DFT results

a free-standing (011) film of 8 cation layers cut from monoclinic (P21/c) ZrO2, with 5 H2O taken up on each face per 38 Å² cell
functional: one-shot HSE06 on r2SCAN+rVV10 orbitals and geometries
remark: the same calculation in r2SCAN+rVV10 missed its lab check
surface energy (mean of both faces, relative to the crystal and free H2O at 0 K): -0.58 J/m²
energy change from the bare film (per H2O taken up, negative if favorable): -0.978 eV

unsupported (001) nanosheet comprising 6 cationic layers of m-Hf0.5Zr0.5O2 (P21/c), Hf and Zr in alternate planes, with 2 HCl taken up on each face per 27 Å² cell
functional: LDA on r2SCAN+rVV10 geometries
remark: not checked against measurements
surface energy (mean of both faces, relative to the crystal and free HCl at 0 K): -0.41 J/m²
energy relative to the bulk monoclinic (P21/c) phase and free HCl at 0 K: -112.1 meV per cation
energy of the crystal that it was cut from relative to the bulk monoclinic (P21/c) phase: 0.3 meV per cation
energy change from the bare film (per HCl taken up, negative if favorable): -1.919 eV

vacuum-separated HfO2 (010) slab containing 6 cation planes and constructed from the non-centrosymmetric orthorhombic structure (space group Pca2_1), polar axis c, with 2 × (O replaced by 2 F) on each face per 26 Å² cell
functional: LDA on r2SCAN+rVV10 geometries
remark: not checked against measurements
surface energy (mean of both faces, relative to the crystal and free HF and H2O at 0 K): -1.10 J/m²
energy relative to the bulk monoclinic (P21/c) phase and free HF and H2O at 0 K: -252.8 meV per cation
energy of the crystal that it was cut from relative to the bulk monoclinic (P21/c) phase: 48.6 meV per cation
energy change from the bare film (per O replaced by 2 F, taking up HF and giving off H2O, negative if favorable): -2.655 eV
magnitude of the difference between its faces' vacuum levels: 0.00 eV

unsupported (001) thin film of I41/amd anatase TiO2 with a thickness of 10 metal-atom layers, bare
functional: r2SCAN+rVV10
remark: not checked against measurements
surface energy (mean of both faces): 1.36 J/m²
magnitude of the difference between its faces' vacuum levels: 0.01 eV

unsupported ultrathin film of alpha-phase Ga2O3 (corundum, R-3c) consisting of 7 cation layers parallel to (10-10), indexed on a 5.0 × 5.0 × 13.4 Å cell, bare
functional: LDA on r2SCAN+rVV10 geometries
remark: not checked against measurements
surface energy (mean of both faces): 1.87 J/m²
energy relative to the bulk β (C2/m) phase: 554.3 meV per cation
energy of the crystal that it was cut from relative to the bulk β (C2/m) phase: -6.1 meV per cation
magnitude of the difference between its faces' vacuum levels: 0.00 eV

CoSi in P213, (110) surface, outer planes as cut: Si/CoSi/Co/Co at depths of 0.0/0.6/1.2/1.5 Å
functional: RPBE//rev-vdW-DF2
remark: not checked against measurements
surface energy: 1.77 J/m²

unsupported ultrathin film of alpha-phase Al2O3 (corundum, R-3c) consisting of 5 cation layers parallel to (11-20), indexed on a 4.8 × 4.8 × 13.0 Å cell, bare
functional: PBEsol on r2SCAN+rVV10 geometries
remark: not checked against measurements
surface energy (mean of both faces): 2.15 J/m²
energy relative to the bulk α (corundum, R-3c) phase: 478.2 meV per cation
magnitude of the difference between its faces' vacuum levels: 0.00 eV

HfSi in Pnma, (101) face, outer planes as cut: Hf/Si/Si/Si at depths of 0.0/0.1/0.4/1.2 Å, axes: 6.9 × 3.8 × 5.2 Å
functional: r2SCAN+rVV10//rev-vdW-DF2
remark: not checked against measurements
surface energy (at mid-range chemical potentials): 2.14 J/m²

free-standing (01-11) film of 6 cation layers cut from hexagonal (P-3m1) La2O3, indexed on a 3.9 × 3.9 × 6.1 Å cell, 2×1 cell, with 1 × (O replaced by 2 F) on each face per 55 Å² cell
functional: PBEsol on r2SCAN+rVV10 geometries
remark: not checked against measurements
surface energy (mean of both faces, relative to the crystal and free HF and H2O at 0 K): -0.15 J/m²
energy relative to the bulk hexagonal (P-3m1) phase and free HF and H2O at 0 K: -42.5 meV per cation
energy change from the bare film (per O replaced by 2 F, taking up HF and giving off H2O, negative if favorable): -2.970 eV
magnitude of the difference between its faces' vacuum levels: 0.00 eV